{"formula": "Ni3Cu", "sg": "I4/mmm", "case": "neutral Ni vacancy (site 3 of 3), 32-atom cell", "xc": "r2SCAN meta-GGA", "DOS within ~0.4 eV of EF [states/eV per atom]": 1.078, "near-EF spin polarization [%]": -68.01, "total magnetization of the cell [μB]": 14.01, "highest spin magnetic moment among all atomic sites [μB]": 0.716}
{"formula": "Al₂InTi₉", "sg": "No. 123", "xc": "r2SCAN meta-GGA", "DOS within ~0.4 eV of EF [states/eV per atom]": 1.144}
{"formula": "Mn2Co3Si", "sg": "Cmmm", "xc": "DFT (PBEsol)", "DOS within ~0.4 eV of EF [states/eV per atom]": 0.567, "near-EF spin polarization [%]": 71.43, "G_VRH [GPa]": 116.5, "E_VRH [GPa]": 299.4, "highest spin magnetic moment among all atomic sites [μB]": 2.997, "VRH Poisson's ratio": 0.285}
{"formula": "Nb₂Ru", "sg": "No. 164", "xc": "r²SCAN+SOC", "DOS within ~0.4 eV of EF [states/eV per atom]": 0.525}
{"formula": "Fe₂Ni₃Pt₃", "sg": "No. 98", "case": "neutral nickel vacancy (next to 4 Fe, 4 Ni and 4 Pt), supercell of 32 atoms", "xc": "HSE06 hybrid DFT", "DOS within ~0.4 eV of EF [states/eV per atom]": 0.236, "near-EF spin polarization [%]": -22.15, "total magnetization of the cell [μB]": 43.93, "highest spin magnetic moment among all atomic sites [μB]": 3.662}
{"formula": "C₃GeSi", "sg": "No. 166", "case": "aluminum incorporated on the silicon sublattice, 1 out of 8", "xc": "DFT (PBEsol)", "DOS within ~0.4 eV of EF [states/eV per atom]": 0.052}
{"formula": "Mg4FeRh5", "sg": "P4/mmm", "case": "Pt substituting for Rh (site 2 of 3), 10% Pt", "xc": "r2SCAN meta-GGA", "DOS within ~0.4 eV of EF [states/eV per atom]": 0.471, "near-EF spin polarization [%]": -7.80, "total magnetization of the cell [μB]": 9.001, "highest spin magnetic moment among all atomic sites [μB]": 3.423}
{"formula": "AsBaSb", "sg": "No. 11", "case": "strontium incorporated on the barium sublattice, 1 out of 8", "xc": "r²SCAN+SOC", "DOS within ~0.4 eV of EF [states/eV per atom]": 0.292}
{"formula": "AuBe₁₂", "sg": "No. 139", "case": "neutral nitrogen at an interstitial site, supercell of 52 atoms", "xc": "DFT (PBEsol)", "DOS within ~0.4 eV of EF [states/eV per atom]": 0.201}
{"formula": "Mo2ReSnS8", "sg": "Cm", "case": "Sb substituting for Mo, 1 in 4", "xc": "TM", "DOS within ~0.4 eV of EF [states/eV per atom]": 0.231}
{"formula": "CaIrLa", "sg": "No. 62", "case": "neutral lanthanum vacancy, supercell of 24 atoms", "xc": "DFT (PBEsol)", "DOS within ~0.4 eV of EF [states/eV per atom]": 0.618}
{"formula": "CaP₂Rh₂", "sg": "No. 139", "case": "arsenic incorporated on the phosphorus sublattice, dopant: As, 10%", "xc": "LAK", "DOS within ~0.4 eV of EF [states/eV per atom]": 0.511}